Mo3Se2Te4 (space group No. 187) was studied in rVV10, where its cell volume per atom equals 25.4 Å^3/atom.